First-principles data

| compound | method | interface energy per unit area [J/m^2] |
|---|---|---|
| Ru2Si/3C-SiC(110) contact | DFT-r2SCAN | 1.95 |
| Mg3La/c-BN(110) contact | DFT-r2SCAN | 2.69 |
| molybdenum disilicide/silicon(001) contact, with segregated Ca | DFT-r2SCAN | 1.46 |
| strontium/zinc sulfide (110) contact | DFT-r2SCAN | -3.95 |
| ZrPd3/O-terminated diamond(001) contact | DFT-r2SCAN | -1.99 |
| barium monogermanide/AlGaN2(10-10) contact | DFT-r2SCAN | 1.29 |
| dicobalt phosphide/zinc oxide (000-1) contact | DFT-r2SCAN | 1.54 |
| Er5Si3/silicon(001) contact, with segregated Mo | DFT-r2SCAN | 0.72 |
| Ni3Ge/cadmium selenide (000-1) contact | DFT-r2SCAN | 0.70 |
| VPd2/α-Ga2O3(11-20) contact | DFT-r2SCAN | 1.30 |
| Sc3CoC4 on diamond(110) | DFT-r2SCAN | 3.37 |
| platinum/gallium arsenide (110) contact | DFT-r2SCAN | -0.86 |